{"compound": "MgBe₂ZnSe₃S", "space_group": "Cm, monoclinic", "method": "PET-OMat-S (machine-learned potential)", "transverse speed of sound in a polycrystal [km/s]": 2.890, "elastic Debye temperature [K]": 351.8}
{"compound": "Cs₄SeS₅", "space_group": "Cm, monoclinic", "method": "DFT (PBEsol)", "transverse speed of sound in a polycrystal [km/s]": 1.374, "elastic Debye temperature [K]": 141.7}
{"compound": "Y₄Al₃GaO₁₂", "space_group": "P1̄, triclinic", "method": "MACE-MPA-0+D3(BJ) (machine-learned potential)", "transverse speed of sound in a polycrystal [km/s]": 4.428, "elastic Debye temperature [K]": 669.2}
{"compound": "Mg₄Ga₂AsPN₈", "space_group": "Pm, monoclinic", "method": "DFT (PBEsol)", "transverse speed of sound in a polycrystal [km/s]": 4.368, "elastic Debye temperature [K]": 644.0}